## monoclinic Pd$_{2}$P$_{2}$O$_{7}$ (space group C2/m)
DFT (r2SCAN) results
m*$_{DOS}$ (electrons): 2.4 m0
CB effective density of states at 300 K: 9.4e+19 cm^-3
ΔE to next CB: 0.63 eV
effective mass of holes: 4.8 m0
m$_{h}$* (DOS): 7.6 m0
effective density of states for holes at T = 300 K: 5.3e+20 cm^-3

## rhombohedral LaRbPo$_{2}$ (space group R$\bar{3}$m)
r2SCAN+rVV10 results
m*$_{DOS}$ (electrons): 1.5 m0
CB effective density of states at 300 K: 4.5e+19 cm^-3
ΔE to next CB: 0.79 eV
effective mass of holes: 0.68 m0
m$_{h}$* (DOS): 1.3 m0
effective density of states for holes at T = 300 K: 3.5e+19 cm^-3

## NiIn10S10 (space group Pbam)
DFT (r2SCAN) results
m*$_{DOS}$ (electrons): 0.19 m0
CB effective density of states at 300 K: 2e+18 cm^-3
ΔE to next CB: 0.73 eV
effective mass of holes: 0.52 m0
m$_{h}$* (DOS): 0.61 m0
effective density of states for holes at T = 300 K: 1.2e+19 cm^-3

## triclinic C$_{22}$H$_{16}$CuN$_{10}$O$_{6}$ (space group P$\bar{1}$)
r2SCAN+rVV10 results
m*$_{DOS}$ (electrons): 16 m0
CB effective density of states at 300 K: 1.7e+21 cm^-3
separation between the lowest conduction band and the next one of the same spin: 0.85 eV
energy of the opposite-spin conduction band minimum above the CBM: 0.82 eV
m$_{h}$* (DOS): 9.9 m0
effective density of states for holes at T = 300 K: 7.8e+20 cm^-3

## triclinic H$_{2}$Te$_{2}$S$_{4}$ (space group P1)
r2SCAN+rVV10 results
m*$_{DOS}$ (electrons): 1.6 m0
CB effective density of states at 300 K: 5.2e+19 cm^-3
ΔE to next CB: 0.62 eV
effective mass of holes: 1.3 m0
m$_{h}$* (DOS): 2.5 m0
effective density of states for holes at T = 300 K: 1e+20 cm^-3

## monoclinic ordered Na$_{1.5}$Li$_{0.5}$PaS$_{3}$ (space group C2/m)
DFT (r2SCAN) results
m*$_{DOS}$ (electrons): 11 m0
CB effective density of states at 300 K: 9.3e+20 cm^-3
separation between the lowest conduction band and the next one of the same spin: 0.00 eV
m$_{h}$* (DOS): 30 m0
effective density of states for holes at T = 300 K: 4.1e+21 cm^-3
separation of the two highest valence bands in the VBM spin channel: 2.35 eV

## triclinic C$_{14}$H$_{12}$N$_{2}$O (space group P$\bar{1}$)
r2SCAN+rVV10 results
m*$_{DOS}$ (electrons): 5.5 m0
CB effective density of states at 300 K: 3.2e+20 cm^-3
ΔE to next CB: 0.08 eV
effective mass of holes: 10 m0
m$_{h}$* (DOS): 8.6 m0
effective density of states for holes at T = 300 K: 6.3e+20 cm^-3

## orthorhombic V$_{3}$BO$_{6}$ (space group Pnma)
r2SCAN+U results
m*$_{DOS}$ (electrons): 8.3 m0
CB effective density of states at 300 K: 6e+20 cm^-3
separation between the lowest conduction band and the next one of the same spin: 0.00 eV
energy of the opposite-spin conduction band minimum above the CBM: 1.40 eV
effective mass of holes: 4.3 m0
m$_{h}$* (DOS): 3.9 m0

## MgGe4V8O16F8 (space group P1)
r2SCAN+U results
m*$_{DOS}$ (electrons): 16 m0
CB effective density of states at 300 K: 1.5e+21 cm^-3
separation between the lowest conduction band and the next one of the same spin: 0.25 eV
m$_{h}$* (DOS): 12 m0
effective density of states for holes at T = 300 K: 1e+21 cm^-3
separation of the two highest valence bands in the VBM spin channel: 0.11 eV

## rhombohedral Al$_{3}$Li$_{3}$SiO$_{8}$ (space group R$\bar{3}$m)
DFT (r2SCAN) results
m*$_{DOS}$ (electrons): 0.48 m0
CB effective density of states at 300 K: 8.5e+18 cm^-3
ΔE to next CB: 2.03 eV
effective mass of holes: 2.2 m0
m$_{h}$* (DOS): 8.8 m0
effective density of states for holes at T = 300 K: 6.6e+20 cm^-3

## orthorhombic GaIn$_{2}$I$_{3}$ (space group Immm)
r2SCAN+rVV10 results
m*$_{DOS}$ (electrons): 0.45 m0
CB effective density of states at 300 K: 7.6e+18 cm^-3
ΔE to next CB: 0.84 eV
effective mass of holes: 0.26 m0
m$_{h}$* (DOS): 0.42 m0
effective density of states for holes at T = 300 K: 6.9e+18 cm^-3

## monoclinic C$_{14}$H$_{12}$BrClN$_{2}$O$_{4}$ (space group P2$_{1}$)
r2SCAN+rVV10 results
m*$_{DOS}$ (electrons): 12 m0
CB effective density of states at 300 K: 1.1e+21 cm^-3
ΔE to next CB: 0.00 eV
effective mass of holes: 7.4 m0
m$_{h}$* (DOS): 11 m0
effective density of states for holes at T = 300 K: 9.2e+20 cm^-3

## BaMn2O3 (space group Immm)
r2SCAN+U results
m*$_{DOS}$ (electrons): 0.45 m0
CB effective density of states at 300 K: 7.6e+18 cm^-3
separation between the lowest conduction band and the next one of the same spin: 0.92 eV
effective mass of holes: 1.6 m0
m$_{h}$* (DOS): 5.0 m0
effective density of states for holes at T = 300 K: 2.8e+20 cm^-3

## monoclinic TlLiCsBr$_{3}$ (space group P2$_{1}$/m)
r2SCAN+rVV10 results
m*$_{DOS}$ (electrons): 0.93 m0
CB effective density of states at 300 K: 2.2e+19 cm^-3
ΔE to next CB: 0.49 eV
effective mass of holes: 5.5 m0
m$_{h}$* (DOS): 6.8 m0
effective density of states for holes at T = 300 K: 4.4e+20 cm^-3

## Li2CeCl6 (space group P-31c)
r2SCAN+rVV10 results
m*$_{DOS}$ (electrons): 48 m0
CB effective density of states at 300 K: 8.3e+21 cm^-3
ΔE to next CB: 0.00 eV
effective mass of holes: 4.4 m0
m$_{h}$* (DOS): 8.6 m0
effective density of states for holes at T = 300 K: 6.4e+20 cm^-3

## rhombohedral ordered Ba$_{0.5}$Ca$_{0.5}$Se (space group R$\bar{3}$m)
r2SCAN+rVV10 results
m*$_{DOS}$ (electrons): 1.0 m0
CB effective density of states at 300 K: 2.6e+19 cm^-3
ΔE to next CB: 2.69 eV
effective mass of holes: 0.75 m0
m$_{h}$* (DOS): 0.75 m0
effective density of states for holes at T = 300 K: 1.6e+19 cm^-3

## monoclinic Sc$_{3}$LiNa$_{2}$Se$_{6}$ (space group C2/m)
DFT (r2SCAN) results
m*$_{DOS}$ (electrons): 1.9 m0
CB effective density of states at 300 K: 6.6e+19 cm^-3
ΔE to next CB: 0.20 eV
effective mass of holes: 0.59 m0
m$_{h}$* (DOS): 1.3 m0
effective density of states for holes at T = 300 K: 3.9e+19 cm^-3

## monoclinic Ru$_{3}$LaBa$_{4}$O$_{12}$ (space group C2/m)
DFT (r2SCAN) results
m*$_{DOS}$ (electrons): 4.7 m0
CB effective density of states at 300 K: 2.6e+20 cm^-3
separation between the lowest conduction band and the next one of the same spin: 0.04 eV
effective mass of holes: 13 m0
m$_{h}$* (DOS): 10 m0
effective density of states for holes at T = 300 K: 8.1e+20 cm^-3

## monoclinic ordered Mg$_{0.75}$Zn$_{0.25}$V$_{2}$O$_{4}$ (space group C2)
r2SCAN+U results
m*$_{DOS}$ (electrons): 10 m0
CB effective density of states at 300 K: 8.5e+20 cm^-3
separation between the lowest conduction band and the next one of the same spin: 0.00 eV
effective mass of holes: 5.5 m0
m$_{h}$* (DOS): 7.5 m0
effective density of states for holes at T = 300 K: 5.1e+20 cm^-3

## monoclinic MgTlPS$_{4}$ (space group P2$_{1}$/m)
DFT (r2SCAN) results
m*$_{DOS}$ (electrons): 0.57 m0
CB effective density of states at 300 K: 1.1e+19 cm^-3
ΔE to next CB: 0.67 eV
effective mass of holes: 1.7 m0
m$_{h}$* (DOS): 3.0 m0
effective density of states for holes at T = 300 K: 1.3e+20 cm^-3

## tetragonal ZrTlFr$_{2}$OF$_{5}$ (space group I4mm)
DFT (r2SCAN) results
m*$_{DOS}$ (electrons): 2.0 m0
CB effective density of states at 300 K: 7.1e+19 cm^-3
ΔE to next CB: 0.31 eV
effective mass of holes: 1.1 m0
m$_{h}$* (DOS): 5.8 m0
effective density of states for holes at T = 300 K: 3.5e+20 cm^-3

## rhombohedral Cu$_{3}$K$_{2}$FrP$_{2}$ (space group R$\bar{3}$m)
r2SCAN+rVV10 results
m*$_{DOS}$ (electrons): 0.54 m0
CB effective density of states at 300 K: 9.9e+18 cm^-3
ΔE to next CB: 0.45 eV
effective mass of holes: 1.0 m0
m$_{h}$* (DOS): 2.0 m0
effective density of states for holes at T = 300 K: 7.1e+19 cm^-3

## Cu₂ZrTeSeS (space group No. 12)
DFT (r2SCAN) results
m*$_{DOS}$ (electrons): 0.79 m0
CB effective density of states at 300 K: 1.8e+19 cm^-3
ΔE to next CB: 0.42 eV
effective mass of holes: 0.27 m0
m$_{h}$* (DOS): 0.57 m0
effective density of states for holes at T = 300 K: 1.1e+19 cm^-3

## monoclinic Pu$_{3}$SrTl$_{2}$O$_{12}$ (space group C2/m)
DFT (r2SCAN) results
m*$_{DOS}$ (electrons): 10 m0
CB effective density of states at 300 K: 8.4e+20 cm^-3
separation between the lowest conduction band and the next one of the same spin: 0.00 eV
effective mass of holes: 8.1 m0
m$_{h}$* (DOS): 6.2 m0
effective density of states for holes at T = 300 K: 3.9e+20 cm^-3